Crystal	Symmetry	System	Functional	Remark	Result
CdTe	-	substitutional molybdenum on the cadmium site, total spin moment of 2 μB in the +2 charge state and 3 μB in the +1 charge state	HSE06	such barriers missed their lab check, and real ones can be far lower	Marcus-theory energy barrier to electron capture, initial charge +2 0.36 eV; Marcus barrier for valence-band hole capture by the +1 charge state 0.00 eV
AlN	-	interstitial oxygen atom, total spin moment of 1 μB in the +1 charge state and 0 μB in the 0 charge state	HISS	the same atoms are lower as another defect; other motions may carry the capture; such barriers missed their lab check, and real ones can be far lower	Marcus-theory energy barrier to electron capture, initial charge +1 2.05 eV
β-Ga2O3	-	substitutional lithium on the gallium site neighboring an interstitial hydrogen atom, gallium site having 4 oxygen neighbours, mean distance 1.84 Å, excess of spin-up over spin-down worth 2 μB at charge +1 and 1 μB at charge 0	HISS	the host also self-traps holes; such barriers missed their lab check, and real ones can be far lower	Marcus barrier for valence-band hole capture by the 0 charge state 0.01 eV
m-HfO2	-	substitutional silicon on the hafnium site neighboring an oxygen-site vacancy, O sublattice position coordinated by 3 Hf atoms, mean separation 2.08 Å, total spin magnetization 0 μB (charge state -2), 1 μB (charge state -3), metastable state of the -2 defect	HSE06	it has rearranged away from the named sites; one charge is never the lowest (negative U); the host also self-traps holes; from an extrapolated curve; such barriers missed their lab check, and real ones can be far lower	Marcus barrier for valence-band hole capture by the -3 charge state 2.35 eV
InGaZnO4	P2/m	substitutional magnesium on the zinc site neighboring an indium-site vacancy, cations ordered, In site, first shell of 6 O with mean distance 2.19 Å, m_tot = 1 μB at q = -2 and 0 μB at q = -3	r2SCAN	the same atoms are lower as another defect; the pair isn't bound at some charges; from an extrapolated curve; such barriers missed their lab check, and real ones can be far lower	Marcus-theory energy barrier to electron capture, initial charge -2 0.35 eV; classical hole trapping barrier from configuration-coordinate potential energy curves, defect charge -3 before capture 0.07 eV; Marcus barrier for valence-band hole capture by the -3 charge state 0.04 eV
α-quartz SiO2	P3221	F on O's site next to a vacancy of O, net spin 0 μB at charge +1 and 1 μB at charge 0	r2SCAN	one vibration describes it poorly; the carrier changes its orbital on the way; such barriers missed their lab check, and real ones can be far lower	Marcus-theory energy barrier to electron capture, initial charge +1 0.01 eV; classical hole trapping barrier from configuration-coordinate potential energy curves, defect charge 0 before capture 1.35 eV; Marcus barrier for valence-band hole capture by the 0 charge state 0.41 eV
BN	F-43m	B on N's site, net spin 0 μB at charge +4 and 1 μB at charge +3	DD-r²SCAN	one charge is never the lowest (negative U); an unsure charge correction; such barriers missed their lab check, and real ones can be far lower	Marcus-theory energy barrier to electron capture, initial charge +4 1.98 eV; classical hole trapping barrier from configuration-coordinate potential energy curves, defect charge +3 before capture 0.10 eV; Marcus barrier for valence-band hole capture by the +3 charge state 0.07 eV
4H-SiC	-	substitutional boron on the carbon site neighboring an interstitial hydrogen atom, at the k site of C, total magnetic moment 1 μ_B for q = -1 and 0 μ_B for q = -2	DD-r²SCAN	one charge is never the lowest (negative U); the pair isn't bound at some charges; one vibration describes it poorly; from an extrapolated curve; such barriers missed their lab check, and real ones can be far lower	Marcus-theory energy barrier to electron capture, initial charge -1 0.01 eV
Si	-	sulfur at a substitutional site neighboring antimony at a substitutional site, total spin moment of 0 μB in the +1 charge state and 1 μB in the 0 charge state	HSE06	it has rearranged away from the named sites; depends on the cell's size; such barriers missed their lab check, and real ones can be far lower	Marcus-theory energy barrier to electron capture, initial charge +1 0.01 eV
antiferrodistortive SrTiO3	-	substitutional gold on the titanium site, total spin moment of 0 μB in the +1 charge state and 1 μB in the 0 charge state	DD-r²SCAN	one charge is never the lowest (negative U); the carrier changes its orbital on the way; depends on the cell's size; may include a distortion of the host itself; such barriers missed their lab check, and real ones can be far lower	Marcus-theory energy barrier to electron capture, initial charge +1 0.01 eV; classical hole trapping barrier from configuration-coordinate potential energy curves, defect charge 0 before capture 0.14 eV; Marcus barrier for valence-band hole capture by the 0 charge state 0.10 eV
GaAs	-	gallium antisite on the arsenic site neighboring an interstitial hydrogen atom, total spin moment of 0 μB in the +1 charge state and 1 μB in the 0 charge state	HISS	the spin is unsure; such barriers missed their lab check, and real ones can be far lower	Marcus-theory energy barrier to electron capture, initial charge +1 0.43 eV; classical hole trapping barrier from configuration-coordinate potential energy curves, defect charge 0 before capture 0.00 eV; Marcus barrier for valence-band hole capture by the 0 charge state 0.01 eV
GaN	-	substitutional indium on the gallium site neighboring a gallium-site vacancy, total spin moment of 2 μB in the +1 charge state and 3 μB in the 0 charge state	HSE06	the same atoms are lower as another defect; may be a broken-symmetry spin state; the spin is unsure; the carrier changes its orbital on the way; such barriers missed their lab check, and real ones can be far lower	Marcus barrier for valence-band hole capture by the 0 charge state 0.04 eV